compound, symmetry, system, functional, remark, result, experimental value
ordered Mg0.5Cd0.5O, No. 115, -, PBE0@PBE, -, computed band-gap energy 3.16 eV, -
body-centered cubic Nb, -, -, PBE, -, density ρ 8.506 g/cc; average distance from each atom to its closest neighbor 2.867 Å; a-axis length 3.310 Å; avg. distance from Nb to its 8 NNs 2.867 Å, "density = 8.57 g/cm³ (cubic, 298 K), a = 3.301 Å (cubic)"
Sc2YLaO6, No. 164, "(1,1) superlattice", MACE-MPA-0 (machine-learned potential), -, average volume per atom 14.5 Å3/atom, -
NbVCN, No. 6, -, MACE-MPA-0 (machine-learned potential), -, Debye temperature (elastic) 609.9 K, -
GaTlSeTe, -, 2D form, PBE+D3(BJ), -, ΔEf -0.13 eV per atom, -
BiSbSeTe2, -, "sheet, two layers, parallel, Te over Bi", PBE+D3, doubtful, electron affinity 5.49 eV, -
Fe2PtNi, No. 123, "(4,4) superlattice", SevenNet-0 (machine-learned potential), -, average volume per atom 12.7 Å3/atom, -
GaSe, -, "2D form, two monolayers stacked with a 180° twist, selenium above gallium", HSE06, -, ionisation energy 5.94 eV, -